Calculated properties

rev-vdW-DF2 run on decomposition of surface-bound Ni(CH3N(CH3)CH2C(CH3)O) to adsorbed Ni and adsorbed CH3N(CH3)CH2C(CH3)O on nickel (111) (remark: close to its periodic image, so may depend on the cell's size) finished: d(Ni–O) at the transition state for the bond being cleaved = 2.56 Å, magnitude of the TS imaginary frequency with the slab atoms held fixed = 24 cm⁻¹, Q_ads^TS (Bader, net) = -0.45 e, zero-point energy contribution to the forward activation barrier = -0.01 eV